Simulation summary

We ran rev-vdW-DF2 on AlH2(Me-amd) adsorbed on Al/Cu-terminated θ-CuAl2(101) (Me-amd: N,N'-dimethylacetamidinate) and found that its shortest Al-Cu distance (adsorbate Al, surface Cu) is 2.46 angstrom, its minimum Al(ads)-Al(surf) bond distance is 3.07 angstrom, its shortest N-Al distance (adsorbate N, surface Al) is 1.97 angstrom, its shortest H-Al distance (adsorbate H, surface Al) is 1.75 angstrom, its length of the Al–N bond in the adsorbed state is 1.95 angstrom and its longest C-N bond length in the adsorbate is 1.47 angstrom.